Computed values

With rev-vdW-DF2, we obtain for one adsorbed Ni atom on the bare (100) surface of TiN (remark: the same calculation in r2SCAN+rVV10 missed its lab check on barriers) a lowest hopping diffusion barrier of 0.403 eV.
Calculations on the gas-phase reaction Al(NH2)2(NMe2) → Al(NH2)(NMe2) + NH2 with PBE0-D3(BJ) (remark: not checked against measurements) yield a BDE at 298 K of 426.8 kJ/mol and an entropy change of the reaction at 298 K and 1 bar of 160 J/(mol K).
Calculations on an O atom (bonded to 2 Ga and 1 Zn at 1.85 to 2.06 Å) in amorphous In-Ga-Zn oxide (In:Ga:Zn = 1:1:4) (defect-free, quenched sample 2) with DFT-r2SCAN (remark: such values missed their lab check; a learned potential made the glass) yield an electric quadrupole coupling constant C_Q of the O-17 nucleus of -3.62 MHz and an asymmetry parameter of the nuclear quadrupole interaction of 0.34.
With r2SCAN-D4//ωB97X-D3(BJ), we obtain for the gas-phase reaction e + TeO2F2 → TeOF2 + O⁺ + 2e (remark: not checked against measurements) a 0 K thermochemical limit for the reaction of 15.66 eV.
With DFT-r2SCAN, we obtain for a Zn atom (bonded to 3 O; 3.89 Å from the defect) at an O vacancy holding one H (charge +1; as H on metal; the missing O was bonded to 4 Zn; nearest metals Zn at 1.7 Å, Zn at 2.1 Å, Zn at 2.7 Å, Zn at 2.7 Å and Ga at 3.2 Å) in a-GaZnO (Ga:Zn = 1:5) (remark: such values missed their lab check; a learned potential made the glass) a ⁶⁷Zn NMR quadrupolar coupling parameter C_Q of 51.9 MHz and an asymmetry parameter of the nuclear quadrupole interaction of 0.31.
Calculations on decomposition of adsorbed CH3CH(C)NCHCNCCH to adsorbed CH3CH(C)NCHCNC and adsorbed CH on the Ni(111) surface with r2SCAN+rVV10//rev-vdW-DF2 (remark: not checked against measurements) yield a surface reaction energy ΔE, each adsorbate in its own cell of -0.18 eV.
With r2SCAN on r2SCAN+rVV10 geometries, we obtain for an O atom (bonded to O, and to N of the surface) of intact adsorbed O2 on bare β-Si3N4(0001) (coverage 0.67 per nm²) (remark: the surface is metastable, as it has a lower form; at best metastable, as a reacted form is lower) a ground-state partial charge on O from Bader analysis of -0.18 e.
Calculations on a Ru atom (in O2Ru; bonded to 2 O, and to 2 Ru of the surface) of reacted RuO4 (split into O2Ru (on Ru) and 2 × O (on Ru)) on O-precovered Ru(0001) (0.25 ML, hcp sites, 2×2) (coverage 0.99 per nm²) with PBEsol ΔSCF on r2SCAN+rVV10 geometries (remark: not checked against measurements; other products may be lower; less sure for a transition metal in a compound) yield an E_B(Ru 3d5/2) + Φ(adsorbate-free surface) − E_B(Ru 3d5/2 of Ru bonded to 4 O in gas-phase RuO4) of -8.56 eV.